When a (1 0 0) slab of tetragonal CaNi₂Si₂ (I4/mmm, tetragonal) (film 6.0 angstroms in thickness) is calculated with DFT (PBE), the D(E) averaged from about 0.2 eV below to about 0.2 eV above EF is 0.552 states/eV per atom.
When the (010) surface of ScNbSi4 (Amm2) (3.6 Å film) is calculated with DFT (PBE), the D(E) averaged from about 0.2 eV below to about 0.2 eV above EF is 0.545 states/eV per atom.
We ran revPBE on a (112̄0) slab of trigonal PtNiCuAl₂ (P3m1, trigonal) (film 8.1 angstroms in thickness) and found that its D(E) averaged from about 0.2 eV below to about 0.2 eV above EF is 0.534 states/eV per atom.
When a (0 1 0) slab of orthorhombic SrPb (Cmcm, orthorhombic) (film 18.3 angstroms in thickness) is calculated with DFT (PBEsol), the D(E) averaged from about 0.2 eV below to about 0.2 eV above EF is 0.423 states/eV per atom.
We ran DFT (PBEsol) on tetragonal Mn₂FeNi (P4mm, tetragonal) (remark: doubtful) and found that its D(E) averaged from about 0.2 eV below to about 0.2 eV above EF is 1.110 states/eV per atom, its ⟨vF⟩ is 2.996 10⁵ m/s, its near-EF spin polarization is 19.53 % and its max. atomic spin moment ms is 1.873 μB.
We ran r2SCAN meta-GGA on a sheet of YTaSe6 (Pm) (1 layer) and found that its D(E) averaged from about 0.2 eV below to about 0.2 eV above EF is 0.229 states/eV per atom.
We ran r2SCAN meta-GGA on the (010) surface of B2NAs (C2/m) (3.9 Å film) and found that its D(E) averaged from about 0.2 eV below to about 0.2 eV above EF is 0.197 states/eV per atom.
We ran rVV10 on a two-dimensional crystal of rhombohedral PbSnSe₂Te (R3m, rhombohedral) (1L) and found that its D(E) averaged from about 0.2 eV below to about 0.2 eV above EF is 0.482 states/eV per atom.
When the (10-11) surface of LaCu2 (P6/mmm) (5.3 Å film) is calculated with DFT (PBEsol), the D(E) averaged from about 0.2 eV below to about 0.2 eV above EF is 0.838 states/eV per atom.
When cubic LiPdGa₂ (Fm3̄m, cubic) is calculated with optB88-vdW, the D(E) averaged from about 0.2 eV below to about 0.2 eV above EF is 0.279 states/eV per atom and the ⟨vF⟩ is 9.984 10⁵ m/s.
When trigonal IrTe₂ (P3̄m1, trigonal) is calculated with DFT (PBE), the D(E) averaged from about 0.2 eV below to about 0.2 eV above EF is 0.613 states/eV per atom and the ⟨vF⟩ is 5.310 10⁵ m/s.
We ran r2SCAN meta-GGA on a (0 0 1) slab of TiN (film 8.4 angstroms in thickness) and found that its D(E) averaged from about 0.2 eV below to about 0.2 eV above EF is 0.497 states/eV per atom.